According to transition-state theory on optB88-vdW//r2SCAN+rVV10, the reaction O-H* + Ru(tmm)(CO)3 → O-Ru(CO)3(tmm·H)* (Ru(tmm)(CO)3 = tricarbonyl(trimethylenemethane)ruthenium) on Si0.5Ge0.5(100) whose mixed Si-Ge dimers bear OH on Si and H on Ge, on alternating sides of the row (1.22 nm² cell, gas at 10 Pa) (remark: r2SCAN+rVV10 missed its lab check on sticking probabilities; a lower path may exist; one random arrangement of the alloy; the saddle covers only part of the step; the saddle may be that of another motion) has a Arrhenius activation energy of the reaction from the adsorbed state (250 °C) of 0.91 eV, a log10 of the rate constant of the reaction from the adsorbed state in s⁻¹ (250 °C) of 3.2, a log10 of the reverse rate constant in s⁻¹ (250 °C) of 3.2 and a log10 of the forward rate per site in s⁻¹, ignoring the reverse reaction (250 °C) of -4.1. At the transition-state theory on r2SCAN+rVV10 level, the reaction [C8H17O3P]H* + MoO2Cl2 → [C8H17O3P]MoO2Cl* + HCl at a full inhibitor layer of octylphosphonic acid (bound by OctPO3H2 + NH2* → PC8H18O3* + NH3; 4.3 per nm²), less one molecule per cell, on a-Si3N4 surface bearing 4.3 NH2 groups and 4.3 NH groups per nm² (1.16 nm² cell, gas at 10 Pa) (remark: not checked against measurements; an unconfirmed saddle; its edge-sharing tetrahedra may be unusually reactive; one patch of a glass that a learned potential made; the reference layer relaxed to a lower form; the slab has a lower form; with estimated vibrations) shows a Arrhenius activation energy of the reaction from the adsorbed state (400 °C) of 0.42 eV, a log10 of the rate constant of the reaction from the adsorbed state in s⁻¹ (400 °C) of 8.5 and a log10 of the reaction probability per collision (400 °C) of -4.9. At the transition-state theory on rev-vdW-DF2//r2SCAN+rVV10 level, the reaction Ru(EtCp)2 → Ru(EtCp)* + EtCp* (Ru(EtCp)2 = bis(ethylcyclopentadienyl)ruthenium) at a full inhibitor layer of imidazole (bound by imidazole → C3H3N2* + ½ H2; 6.1 per nm²) on clean Cu(111) surface (1.48 nm² cell, gas at 10 Pa) (remark: not checked against measurements; a surface atom is drawn up, over an unknown barrier; from a constrained structure, not a true saddle; with estimated vibrations) shows a Arrhenius activation energy of the reaction from the adsorbed state (250 °C) of 4.33 eV, a log10 of the rate constant of the reaction from the adsorbed state in s⁻¹ (250 °C) of -27.8 and a log10 of the reaction probability per collision (250 °C) of -41.5. According to transition-state theory on optB88-vdW//r2SCAN+rVV10, the reaction [C4H9S]* + MoCl5 → Cl* + [C4H9S]MoCl4 at a full inhibitor layer of butanethiol (bound by BuSH + OH* → C4H9S* + H2O; 3.8 per nm²) on native-oxide model for ruthenium consisting of a disordered RuO2 layer on Ru(0001) with 3.8 OH per square nanometre (1.57 nm² cell, gas at 10 Pa) (remark: not checked against measurements; an unconfirmed saddle; its electronic state is in doubt; one patch of a glass that a learned potential made; the adsorbed precursor is ionized, so this holds only at about one per cell; with estimated vibrations) has a Arrhenius activation energy of the reaction from the adsorbed state (400 °C) of 0.23 eV and a log10 of the rate constant of the reaction from the adsorbed state in s⁻¹ (400 °C) of 9.4. At the transition-state theory on optB88-vdW//r2SCAN+rVV10 level, the reaction O-H* + HfCl4 → O-HfCl3* + HCl at a full inhibitor layer of pyridine (bound by pyridine → C5H4N* + H*; 2.0 per nm²) on a-MoO3 surface (4.1 OH nm⁻²) representing the native oxide of molybdenum (1.46 nm² cell, gas at 10 Pa) (remark: not checked against measurements; from a constrained structure, not a true saddle; its electronic state is in doubt; one patch of a glass that a learned potential made; with estimated vibrations) shows a Arrhenius activation energy of the reaction from the adsorbed state (250 °C) of 0.73 eV and a log10 of the rate constant of the reaction from the adsorbed state in s⁻¹ (250 °C) of 6.1. According to transition-state theory on r2SCAN+rVV10, the reaction O-[C6H12BO2]* + HfCl4 → O-HfCl3* + [C6H12BO2]Cl at a full inhibitor layer of pinacolborane (bound by HBpin + H* → BC6H12O2* + H2; 3.3 per nm²) on amorphous HfO2 surface with an OH density of 6.7 nm⁻² (1.19 nm² cell, gas at 10 Pa) (remark: not checked against measurements; a surface atom is drawn up, over an unknown barrier; an unconfirmed saddle; includes a rearrangement of the surface; one patch of a glass that a learned potential made; other bonds change too; the top may be a constrained point on the way into the layer; with estimated vibrations) has a Arrhenius activation energy of the reaction from the adsorbed state (250 °C) of 1.45 eV, a log10 of the prefactor of the reaction from the adsorbed state in s⁻¹ (250 °C) of 11.4, a log10 of the rate constant of the reaction from the adsorbed state in s⁻¹ (250 °C) of -2.5, a log10 of the reverse rate constant in s⁻¹ (250 °C) of 3.1 and a log10 of the reaction probability per collision (250 °C) of -15.9. According to transition-state theory on optB88-vdW//r2SCAN+rVV10, the reaction Hf(NMe2)4 → C8H23HfN4* + H* (by C-H scission; Hf(NMe2)4 = tetrakis(dimethylamido)hafnium) at a full inhibitor layer of benzoic acid (bound by PhCOOH → C7H5O2* + ½ H2; 2.0 per nm²) on clean W(110) surface (1.48 nm² cell, gas at 10 Pa) (remark: not checked against measurements; with estimated vibrations) has a Arrhenius activation energy of the reaction from the adsorbed state (250 °C) of 0.66 eV, a log10 of the rate constant of the reaction from the adsorbed state in s⁻¹ (250 °C) of 2.1, a log10 of the reverse rate constant in s⁻¹ (250 °C) of 4.5 and a log10 of the reaction probability per collision (250 °C) of -7.8. At the transition-state theory on optB88-vdW//r2SCAN+rVV10 level, the reaction [C2H5S2]* + Ru(EtCp)2 → EtCp* + [C2H5S2]Ru(EtCp)* (Ru(EtCp)2 = bis(ethylcyclopentadienyl)ruthenium) at a full inhibitor layer of 1,2-ethanedithiol (bound by ethanedithiol → C2H5S2* + ½ H2; 3.4 per nm²), less one molecule per cell, on clean TiN(100) surface (1.78 nm² cell, gas at 10 Pa) (remark: not checked against measurements; an unconfirmed saddle; other bonds change too; the reference layer relaxed to a lower form; with estimated vibrations) shows a Arrhenius activation energy of the reaction from the adsorbed state (250 °C) of 2.09 eV, a log10 of the rate constant of the reaction from the adsorbed state in s⁻¹ (250 °C) of -6.6, a log10 of the reverse rate constant in s⁻¹ (250 °C) of 4.1 and a log10 of the forward rate per site in s⁻¹, ignoring the reverse reaction (250 °C) of -8.4.